Formula & Space group & Theory & Remark & Energy of formation [eV per atom] \\
\hline
Ge₃S₄Se₂ & P3̄m1, #164 & PBE+D3(BJ) & - & -0.26 \\
D019 SnTi₃ & P6₃/mmc, #194 & rSCAN & doubtful: it includes the strain energy of another functional's geometry & -0.31 \\
PbGeSi10 & Cm & MACE-MPA-0 (machine-learned potential) & - & 0.12 \\
ordered AlAs₀.₅Sb₀.₅ & Cm, #8 & DFT (PBEsol) & - & -0.24 \\